1. BaPt2CuAgAu (space group #66), 1:1 superlattice: PET-OMAD-S (machine-learned potential) bulk modulus 106 GPa
2. LaZrCo2SiGe (space group #10), 1:1 superlattice: MACE-MPA-0 (machine-learned potential) bulk modulus 111 GPa
3. MnIrPt2 (space group #123): r2SCAN (remark: not the ground state) bulk modulus 249 GPa
4. CoIrPt2Cu2 (space group #8), 2:2 superlattice: MACE-MPA-0 (machine-learned potential) bulk modulus 210 GPa
5. NbMoWAl (space group #123), 1:1 superlattice: HSE06 bulk modulus 220 GPa
6. TiAg3 (space group Pmmn): PET-MAD-S 1.6 (machine-learned potential) bulk modulus 116 GPa
7. ordered MnRhCoAl0.5Ga0.5 (space group #115), 1:1 superlattice: r2SCAN bulk modulus 168 GPa
8. CeGdNiZn3 (space group Pmm2), 1 + 1 superlattice: PET-OMat-S (machine-learned potential) bulk modulus 60 GPa
9. ordered PdPbSe0.5S0.5 (space group #4), 4:4 superlattice: MACE-MPA-0 (machine-learned potential) bulk modulus 59 GPa
10. MoCrNi (space group #74): PET-OMat-S (machine-learned potential) bulk modulus 235 GPa
11. HfNbMn2 (space group #123): PET-OMat-S (machine-learned potential) bulk modulus 170 GPa
12. Ir3NiAu (space group #13), 2:2 superlattice: PET-OMat-S (machine-learned potential) bulk modulus 245 GPa